We ran r2SCAN on FeNi₇Pd₂ (P2/m) and found that its 3d-projected electron count per Fe site in the occupied bands is 6.6, its DOS-weighted average of E − EF over occupied Fe 3d states is -3.65 eV, its 3d-projected electron count per Ni site in the occupied bands is 8.8, its DOS-weighted average of E − EF over occupied Ni 3d states is -2.20 eV, its 4d-projected electron count per Pd site in the occupied bands is 9.4 and its DOS-weighted average of E − EF over occupied Pd 4d states is -3.19 eV. When FeAgGa (P4/nmm) is calculated with r2SCAN, the 4p-projected electron count per Ga site in the occupied bands is 2.6 and the DOS-weighted average of E − EF over occupied Ga 4p states is -3.96 eV. We ran r2SCAN on Y₃Ir₂Si₂ (Cmcm) and found that its 4d-projected electron count per Y site in the occupied bands is 2.1, its DOS-weighted average of E − EF over occupied Y 4d states is -2.32 eV, its 5d-projected electron count per Ir site in the occupied bands is 8.1, its DOS-weighted average of E − EF over occupied Ir 5d states is -2.95 eV, its 3p-projected electron count per Si site in the occupied bands is 3.0 and its DOS-weighted average of E − EF over occupied Si 3p states is -3.38 eV. We ran r2SCAN on FrIn₃ (I-4m2) and found that its 5s-projected electron count per In site in the occupied bands is 1.2, its normalized first moment of the occupied In 5s projected density of states about the VBM is -5.42 eV, its 5p-projected electron count per In site in the occupied bands is 2.1 and its normalized first moment of the occupied In 5p projected density of states about the VBM is -2.61 eV.